Within HSE06 + spin-orbit coupling, electrons as charge carriers in Ba2P7Br (P2_1/m, monoclinic) is found to have a thermopower S with 1e+18 carriers/cm³ at 300 K of -514 uV/K, a thermopower S with 1e+19 carriers/cm³ at 300 K of -318 uV/K, a thermopower S with 1e+20 carriers/cm³ at 300 K of -145 uV/K and a thermopower S with 1e+21 carriers/cm³ at 300 K of -53 uV/K.

Within HSE06 + spin-orbit coupling, electrons as charge carriers in CoSbP (P2_1/c, monoclinic) is found to have a thermopower S with 1e+18 carriers/cm³ at 600 K of 86 uV/K, a thermopower S with 1e+19 carriers/cm³ at 600 K of -232 uV/K, a thermopower S with 1e+20 carriers/cm³ at 600 K of -249 uV/K and a thermopower S with 1e+21 carriers/cm³ at 600 K of -130 uV/K.

ZrOTe (P4/nmm) (at 300 K) was studied in r2SCAN+rVV10, where its frequency at which the normalised accumulated lattice thermal conductivity reaches 50% equals 53 cm^-1 and its frequency at which the normalised accumulated lattice thermal conductivity reaches 90% equals 369 cm^-1.

SrPdO3 (Cmcm) (at 300 K) was studied in r2SCAN, where its single-grain lattice thermal conductivity κl (a axis, 100 nm grain) equals 26 W m-1 K-1, its phonon thermal conductivity in the b direction inside one 100 nm grain equals 7.2 W m-1 K-1 and its grain-interior phonon thermal conductivity parallel to c at 100 nm grain size equals 12 W m-1 K-1.